First-principles data

1. orthorhombic Cs1 Rb1 Se2 (Pmc2$_{1}$, No. 26): DFT (PBEsol) total (electronic + ionic) dielectric constant 8.6
2. L12 Ni3Fe (Pm-3m), +2.4% biaxial strain in the (001) plane: hybrid DFT (HSE06) calculated energy band gap 0.00 eV
3. monoclinic H8 Mg2 Pd1 Pt1 (C2/m, No. 12): PET-MAD-S 1.6 (machine-learned potential) formation energy -0.18 eV atom⁻¹
4. CsIrS2 (P-3m1): r²SCAN+D3(BJ)-ATM frequency of the lowest Γ-point optical mode (negative values denote imaginary frequencies) 57.48 cm-1, one-third of the trace of the high-frequency dielectric tensor 8.065, direction-averaged n(0) 2.840
5. Sc2Mn2RuSn (C2/m): HISS (remark: doubtful: it includes the strain energy of another functional's geometry) mixing energy relative to Sc$_{2}$Ru$_{3}$Sn and Sc$_{2}$Mn$_{3}$Sn in the P$\bar{3}$m1 structure -0.977 meV/atom
6. BaAl2S4 (I422): PET-OMAD-S (machine-learned potential) Voigt–Reuss–Hill shear modulus 19.49 GPa, Young's modulus (Voigt–Reuss–Hill average) 48.94 GPa, c$_{11}$ 54.38 GPa, c$_{12}$ 15.46 GPa, c$_{13}$ 18.03 GPa, c$_{33}$ 99.69 GPa
7. trigonal C1 Nb2 (P$\bar{3}$m1, No. 164), +2.4% biaxial strain in (10$\bar{1}$0), no Poisson relaxation: SevenNet-0 (machine-learned potential) strain energy 22.84 meV/atom, mean in-plane stress σ$_{∥}$ (positive = tensile) 9.922 GPa
8. tetragonal Ag3 Cs4 Cu1 Po4 (I$\bar{4}$2m, No. 121): PET-MAD-S 1.6 (machine-learned potential) Voigt–Reuss–Hill shear modulus 8.72 GPa, Young's modulus (Voigt–Reuss–Hill average) 22.79 GPa, max. Γ phonon freq. (computed cell) 100.7 cm-1, Poisson's ratio from the Hill-averaged bulk and shear moduli 0.307, polycrystalline longitudinal elastic wave velocity v$_{l}$ 2.185 km/s, S-wave velocity of the polycrystalline material 1.154 km/s
9. tetragonal K2 Mg1 Sn1 Te4 (I$\bar{4}$2m, No. 121): DFT (PBEsol) average electron effective mass 0.32 m_0
10. orthorhombic Ba1 Ca1 F6 Hg1 (Imm2, No. 44): r²SCAN+D4 one-third of the trace of the high-frequency dielectric tensor 2.574, direction-averaged n(0) 1.604
11. rhombohedral O6 Pb3 Sn1 (R$\bar{3}$, No. 148): PBEsol0 V/N 13.9 Å3/atom
12. triclinic Al4 S2 Se3 Te1 (P1, No. 1): MS2 (remark: doubtful: it includes the strain energy of another functional's geometry) mixing energy relative to Al$_{2}$SSe$_{2}$ and Al$_{2}$STe$_{2}$ in the Imm2 structure 10.28 meV/atom
13. orthorhombic Ge4 Si1 Sn1 (Imm2, No. 44): GFN1-xTB (tight binding) frequency of the lowest Γ-point optical mode (negative values denote imaginary frequencies) 40.35 cm-1
14. monoclinic Ga1 O4 Ta1 (C2/m, No. 12): AK13 one-third of the trace of the high-frequency dielectric tensor 3.816, direction-averaged n(0) 1.953
15. rhombohedral Pt1 Ru2 (R32, No. 155): DFT (r2SCAN) D(E) averaged from about 0.2 eV below to about 0.2 eV above E$_{F}$ 1.087 states/eV per atom, direction-averaged ω$_{p}$ 5.237 eV, ab-plane unscreened plasma frequency 5.011 eV, free-carrier plasma energy in the c direction 5.660 eV, directionally averaged resistivity–mean free path product 7.241 10⁻¹⁶ Ω m², product of resistivity and electron mean free path in the ab plane 8.503 10⁻¹⁶ Ω m²
16. AgTe2S (Cm): r²SCAN+SOC V/N 26.9 Å3/atom
17. trigonal Al2 As3 In4 Sb3 (P3m1, No. 156): PET-MAD-S 1.6 (machine-learned potential) bulk modulus K 52 GPa
18. tetragonal Mg2 Se1 Te1 (P4/mmm, No. 123), (1+1) SL: MS-PBEl average electron effective mass 0.25 m_0
19. trigonal Hg1 Se1 Te3 Zn3 (P3m1, No. 156): hybrid DFT (HSE06) average electron effective mass 0.10 m_0
20. trigonal Cd2 Ra1 Sb2 (P$\bar{3}$m1, No. 164): PET-MAD-S 1.6 (machine-learned potential) frequency of the lowest Γ-point optical mode (negative values denote imaginary frequencies) 42.84 cm-1
21. rhombohedral Br1 F6 Rb1 (R$\bar{3}$m, No. 166), under biaxial strain of +1.5% in the (10$\bar{1}$0) plane: WC frequency of the lowest Γ-point optical mode (negative values denote imaginary frequencies) -54.42 cm-1
22. trigonal S2 Se1 Sr3 (P$\bar{3}$m1, No. 164): hybrid DFT (HSE06) calculated energy band gap 3.14 eV
23. BiSbTi4O11 (Cm): MACE-MPA-0 (machine-learned potential) max. Γ phonon freq. (computed cell) 872.7 cm-1
24. Cs2K3NaH4F2 (C2): DFT (PBEsol) (remark: without LO-TO splitting) maximum zone-center phonon frequency (no LO-TO splitting) 871 cm-1